DFT results

amorphous indium gallium zinc oxide with an atomic ratio of In:Ga:Zn = 1:4:1, O atom (bonded to 2 Ga and 1 Zn at 1.84 to 2.01 Å), non-defective cell, melt-quench realization 2 by r2SCAN with semicore states (remark: such values missed their lab check; a learned potential made the glass) => C_Q(¹⁷O) 5.34 MHz
CuAl₂ (space group I4/mcm), self-supporting film (orientation (110), thickness 1.98 nm), atomic layers: 19, termination: Al on Cu (both faces), unrelaxed first interlayer spacing: 0.77 Å, temperature: 300 K, current direction: [1-1-1] by PBEsol on rescaled r2SCAN geometries (remark: not checked against measurements) => G_ball/W (ΔEF = -0.2 eV) 22.4 G₀/nm, G_ball/W (ΔEF = -0.1 eV) 22.5 G₀/nm, G_ball/W (ΔEF = +0.1 eV) 22.9 G₀/nm, G_ball/W (ΔEF = +0.2 eV) 21.9 G₀/nm
D022 Al3V (space group I4/mmm), r2SCAN structure by hybrid DFT (HSE06) (remark: its Fermi surface is small, so slight doping could change this greatly) => specific Sharvin conductance, (001) plane 0.0575 ×10¹⁵ S/m², specific Sharvin conductance, (100) plane 0.0407 ×10¹⁵ S/m², specific Sharvin conductance, (110) plane 0.0388 ×10¹⁵ S/m², specific Sharvin conductance, (101) plane 0.0457 ×10¹⁵ S/m², specific Sharvin conductance, (111) plane 0.0427 ×10¹⁵ S/m²
Fe adatom on a freestanding 2H-MoS₂ monolayer by r2SCAN+rVV10 (remark: such values missed their lab check) => acceptor level (0/-) above Ev 2.11 eV, acceptor level (0/-) below Ec -0.34 eV, ε(0/-1) − E_vac -4.05 eV
bare TiN(100), reaction MoCl5 → MoCl4* + Cl* at a full inhibitor layer of methanethiol (bound by MeSH → CH3S* + ½ H2; 6.2 per nm²), less one molecule per cell,, 1.78 nm² cell, gas at 10 Pa by transition-state theory on r2SCAN+rVV10 (remark: not checked against measurements; from a constrained structure, not a true saddle; other bonds change too; the rate leaves out the wait in a deeper state, so may be far too fast; the top may be a constrained point on the way into the layer; with estimated vibrations) => log10 of the reverse rate constant in s⁻¹ at 400 °C 5.5
CaF2-type NiSi₂, r2SCAN-relaxed structure by HSE06 + Boltzmann transport with a constant mean free path (remark: not checked against measurements) => orbital contribution to the transverse MR ratio (3-axis avg., B·λ = 100 T·nm) 1.0 %, orbital contribution to the transverse MR ratio (3-axis avg., B·λ = 1000 T·nm) 34 %, longitudinal orbital magnetoresistance Δρ/ρ at Bℓ = 100 T nm, averaged over three axes 0.65 %, longitudinal orbital magnetoresistance Δρ/ρ at Bℓ = 1000 T nm, averaged over three axes 12 %
non-crystalline HfF₄, reaction Hf* + 4 F* + HCOOH(g) → Hf vacancy + HfF3(HCOO)(g) + HF(g) at a top Hf atom (originally bonded to 6 F), 1.39 nm² supercell by RPBE//r2SCAN+rVV10 (remark: r2SCAN+rVV10 missed its lab check on which materials etch; one site of one small amorphous model) => net reaction energy per atom removed 1.12 eV
gas-phase dissociation CH3CF2 → CH2=CF2 + H, parent molecule: 1,1-difluoroethyl radical by r2SCAN-D4//ωB97X-D3(BJ) (remark: not checked against measurements) => dissociation energy at 0 K 1.85 eV